First-principles data

r2SCAN+rVV10//rev-vdW-DF2 gives the reaction CH₃CH₂OH* + Br* → CH₃CH₂O* + HBr* on the Mo(110) surface (remark: the same calculation in rev-vdW-DF2 missed its lab check) a reaction barrier referenced to the separately adsorbed reactants of 1.42 eV.
rev-vdW-DF2 gives the reaction Ru(Me-amd)2(CO)2* + O* → Ru(Me-amd)2(CO)* + CO2* on Ru(10-11) (Me-amd: N,N'-dimethylacetamidinate) (remark: this method missed its lab check; only an estimate, as no saddle converged) a reaction barrier referenced to the separately adsorbed reactants of 1.68 eV.
optB88-vdW//rev-vdW-DF2 gives the formation of Al(N(CH₃)₂)3I* and TiI₃* from Al(N(CH₃)₂)3* and TiI₄* on the Al termination of Al₃Ti(110) (remark: the same calculation in rev-vdW-DF2 missed its lab check; close to its periodic image, so may depend on the cell's size; only an estimate, as no saddle converged) a reaction barrier referenced to the separately adsorbed reactants of 0.97 eV.
RPBE//rev-vdW-DF2 predicts that the reaction Me-amd* + H2O2* → HMe-amd* + OOH* on Rh(111) (HMe-amd: N,N'-dimethylacetamidine, Me-amd: N,N'-dimethylacetamidinate) (remark: further bonds break past the saddle; the top lies below the separated reactants or products) has a reaction barrier referenced to the separately adsorbed reactants of 0.24 eV.
rev-vdW-DF2 gives c-[CH(O)CHCHCHCHCH]* + O* → c-[CCHCH(O)CHCHCH]* + OH* on Ir(111) (remark: this method missed its lab check) a reaction barrier referenced to the separately adsorbed reactants of 1.73 eV.